Computed values

Task: estimate the r2SCAN+rVV10 result for a surface W atom (bonded to 10 W, and to O of the adsorbate; 0.1 Å above the adsorbate-free surface's top heavy atom; one of 2 alike) beside reacted Si(OEt)4 (split into C6H15O3Si (on W) and C2H5O (on W)) on clean W(110) surface (coverage 0.88 per nm²) (remark: other products may be lower).
Answer: lower end of the W–W bond-length range 2.73 Å, length of the longest tungsten–tungsten bond 3.22 Å and bond length between surface W and adsorbate O 2.18 Å